1. monoclinic Nb4STe5 (space group No. 8): DFT-PBEsol mean atomic volume 24.0 Å^3/atom
2. tetragonal La2Sr (space group No. 139): MACE-MPA-0 (machine-learned potential) mean atomic volume 41.9 Å^3/atom
3. Mg2Rh4AlSi (space group P4/mmm): DFT-PBEsol mean atomic volume 13.4 Å^3/atom
4. tetragonal Au4Pd (space group No. 87): DFT-PBEsol mean atomic volume 16.7 Å^3/atom
5. monoclinic SSe2Zn3 (space group No. 9): PET-OMat-S (machine-learned potential) mean atomic volume 22.4 Å^3/atom
6. monoclinic NbO10V3 (space group No. 6): PET-OMAD-S+D3(BJ) (machine-learned potential) mean atomic volume 11.2 Å^3/atom
7. orthorhombic Mg4Sn3 (space group No. 71): DFT-PBEsol mean atomic volume 23.0 Å^3/atom
8. tetragonal NiPdSi2 (space group No. 99): SevenNet-0 (machine-learned potential) mean atomic volume 13.1 Å^3/atom
9. tetragonal AuNRhSr2 (space group No. 123): PET-OMat-S (machine-learned potential) mean atomic volume 22.4 Å^3/atom
10. orthorhombic Cr2InO12Sc3 (space group No. 38): PET-MAD-S 1.6 (machine-learned potential) mean atomic volume 11.7 Å^3/atom
11. rhombohedral Fe4Mn2Ni (space group No. 166): PET-OMat-S (machine-learned potential) mean atomic volume 10.6 Å^3/atom
12. MgCu2In (space group P63/mmc): DFT-r2SCAN mean atomic volume 16.5 Å^3/atom